α-cristobalite SiO<sub>2</sub>(101) slab bearing 4.9 single silanols (≡Si-OH) per square nanometer of surface, band of the bend of OH bonded to B (mixed with the B-O stretch of OH bonded to B; the 2nd highest in wavenumber of 3 such; one mode per cell) at the reacting site before the step B-O-H* + Hf(NMe2)4 → B-O-Hf(NMe2)3* + HNMe2 (earlier: BCl3 binds at O-H and loses Cl as HCl, then H2O replaces the grafted group's Cl with OH, releasing HCl (twice)), 1.6 nm² cell
functional: r2SCAN+rVV10
share of the assigned vibration in the band: 64 %